First-principles data

According to LAK on r²SCAN geometries, an O atom (bonded to 1 In and 3 Ga at 1.89 to 2.16 Å) in amorphous In-Ga oxide (In:Ga = 2:1) (defect-free, quenched sample 4) (remark: such values missed their lab check; a learned potential made the glass) has a ¹⁷O quadrupole coupling constant (C_Q) of 2.55 MHz.